DFT (r2SCAN) predicts that CdZn3O4 (space group Pm) (+3% biaxial strain in the (001) plane, other dimensions held) (remark: doubtful: it includes the strain energy of another functional's geometry) has an E(ε) − E(0) of 48.28 meV atom⁻¹. DFT (PBE) predicts that CdSe (space group Fm$\bar{3}$m) (+2.4% strain applied along the [111] axis) has a cell length a of 5.761 angstrom, a ρ of 6.653 g/cc, a ⟨d$_{NN}$⟩ of 2.880 angstrom, a minimum first-shell coordination distance d$_{min}$ of Se of 2.880 angstrom, a longest Se bond length in the first coordination shell of 2.880 angstrom and an average lateral strain of -0.748 %. In the lab, unstrained CdSe (hexagonal, class 6mm, P63mc) shows a density of 5.68 g/cm³. SevenNet-0 (machine-learned potential) gives AlAuS$_{2}$ (space group P6$_{3}$/mmc) a lowest ω$_{opt}$(Γ) (< 0 if imaginary) of 34.10 1/cm. PET-OMAD-S (machine-learned potential) predicts that GaIn$_{6}$Sb$_{7}$ (space group R3m) (under biaxial strain of -1.6% in the (0001) plane) has an average volume per atom of 33 Å3/atom. DFT (PBEsol) gives TiO$_{2}$ (space group Pnma) (+4.5% biaxial strain in (010), no Poisson relaxation) (remark: doubtful: the cells may differ in a second way, such as a distortion that only some of them made, so their differences needn't come from the stated change) a theoretical electronic band gap of 2.6 eV. As measured, unstrained TiO2 (phase not stated) has a band gap of 3.0 eV (298 K). PET-OMAD-S (machine-learned potential) predicts that ZrHf$_{5}$N$_{6}$ (space group C2/m) (under biaxial strain of -2% in the (001) plane) has an E(ε) − E(0) of 12.08 meV atom⁻¹ and an average in-plane stress (tensile positive) of -8.083 GPa. SevenNet-0 (machine-learned potential) predicts that Cs$_{2}$FCl (space group P4/mbm) (lattice fixed to that of Cs$_{2}$FBr) has a lowest ω$_{opt}$(Γ) (< 0 if imaginary) of -51.96 1/cm. r²SCAN+D3(BJ)-ATM predicts that Al3B5N8 (space group P3m1) has an average volume per atom of 10 Å3/atom. SevenNet-l3i5 (machine-learned potential) predicts that PbK$_{4}$I$_{6}$ (space group Pbam) (+2% strain applied along the [001] axis) has an E(ε) − E(0) of 0.963 meV atom⁻¹ and a uniaxial stress (tension positive) of 0.339 GPa. DFT (PBE) predicts that TmSb (space group P63/mmc) has a theoretical electronic band gap of 0.0 eV. DFT (PBEsol) predicts that HfZr3O8 (space group I-42m) (-2% uniaxial strain along [110]) has an average volume per atom of 11 Å3/atom. rVV10 gives PtHfSe$_{4}$ (space group P2/m) a lowest ω$_{opt}$(Γ) (< 0 if imaginary) of -73.90 1/cm. DFT-LDA predicts that ZrSiO$_{4}$ (space group Cmmm) has a formation energy from the elements of -3.2 eV/atom. When ZrSiO4 (zircon, I41/amd) is measured, the formation enthalpy is -2034.2 kJ/mol (298 K). optB88-vdW gives Ga$_{3}$AlB$_{4}$N$_{4}$P$_{4}$ (space group P$\bar{6}$m2) (under biaxial strain of +2% in the (0001) plane) a theoretical electronic band gap of 0.3 eV. GW (G0W0@LDA) gives Zn$_{2}$SSe (space group P3m1) a theoretical electronic band gap of 2.1 eV. DFT-LDA predicts that tetragonal ZrO$_{2}$ has a lowest ω$_{opt}$(Γ) (< 0 if imaginary) of 143.2 1/cm. DFT (PBEsol) gives Ga$_{2}$Cu (space group Amm2) (under 1.5 GPa) (remark: doubtful) a near-Fermi-level density of states (DOS, window half-width ≈ 0.2 eV) of 0.318 states/eV per atom. PET-OMat-S (machine-learned potential) predicts that AlPtTa$_{6}$ (space group Pm$\bar{3}$) has a polycrystalline shear modulus in the Voigt-Reuss-Hill approximation of 74.12 GPa, a Hill-averaged Young's modulus of 196.1 GPa, a C$_{11}$ of 347.0 GPa, a C$_{12}$ of 102.8 GPa and a C$_{44}$ of 52.43 GPa. DFT (PBEsol) gives Au$_{2}$FeMn (space group Pmmm) a ρ of 14.06 g/cc, a ⟨d$_{NN}$⟩ of 2.694 angstrom, a cell length a of 2.912 angstrom, a b-axis length of 3.488 angstrom, a c of 5.867 angstrom and a mean Au-site bond distance (CN = 12) of 2.777 angstrom. DFT-LDA predicts that V$_{2}$Ti$_{3}$S$_{2}$Se$_{8}$ (space group P3m1) (lattice fixed to that of Zr$_{3}$V$_{2}$S$_{2}$Se$_{8}$) has a near-Fermi-level density of states (DOS, window half-width ≈ 0.4 eV) of 0.559 states/eV per atom, a spin polarization around the Fermi energy of 38.52 % and a maximum local spin moment of 1.130 Bohr magnetons. PET-OMat-S (machine-learned potential) predicts that Ru$_{7}$Nb$_{4}$Ta$_{3}$ (space group P4mm) has a bulk modulus B of 220 GPa. DFT (PBEsol) predicts that Al3PAs2 (space group P3m1) (on the lattice of Ga3PAs2) has a directionally averaged hole effective mass (harmonic mean) of 0.273 m0, a polycrystalline shear modulus in the Voigt-Reuss-Hill approximation of 41.47 GPa, a Hill-averaged Young's modulus of 106.3 GPa, a C$_{11}$ of 145.1 GPa and a C$_{12}$ of 53.94 GPa. DFT (PBEsol) predicts that beta′-RuNb has a near-Fermi-level density of states (DOS, window half-width ≈ 0.2 eV) of 1.159 states/eV per atom and a mean Fermi speed of 4.659 10⁵ m/s. PET-OMat-S (machine-learned potential) gives β-Sc$_{3}$LaB$_{4}$O$_{12}$ (-3% strain applied along the [1$\bar{1}$00] axis) an E(ε) − E(0) of 4.675 meV atom⁻¹ and a uniaxial stress (tension positive) of -4.521 GPa. PET-OMat-S (machine-learned potential) gives K6ZnSe4 (space group P63mc) (-0.75% biaxial strain in the (0001) plane) an average volume per atom of 33 Å3/atom. optB88-vdW predicts that Ta (space group Im$\bar{3}$m) (under biaxial strain of +3% in the (110) plane) (remark: doubtful) has an E(ε) − E(0) of 24.44 meV atom⁻¹. DFT-LDA gives CrAsCl (space group P3m1) (remark: not the ground state) a magnetic moment per atom of 1.0 μB/atom. DFT (r2SCAN) predicts that ZrAl5C6 (space group C2/m) has a cell length a of 9.603 angstrom, a b-axis length of 4.414 angstrom, a c of 6.145 angstrom, a ρ of 4.007 g/cc, a ⟨d$_{NN}$⟩ of 2.122 angstrom and a lattice angle β of the conventional cell of 108.4 °. rSCAN predicts that Pt$_{2}$Si (space group P6$_{3}$/mmc) (under 16 GPa) has a near-Fermi-level density of states (DOS, window half-width ≈ 0.2 eV) of 0.442 states/eV per atom. rigid-ion Morse (force field) predicts that SnGeSi$_{2}$O$_{8}$ (space group Imm2) (under 5 GPa) has an average volume per atom of 9 Å3/atom. SevenNet-0 (machine-learned potential) predicts that Bi4NO4Br (space group C2/m) (remark: without LO-TO splitting) has a maximum zone-center phonon frequency (no LO-TO splitting) of 476 1/cm. DFT (PBE) gives HfVSe4 (space group P2/m) a magnetic moment per atom of 0.2 μB/atom.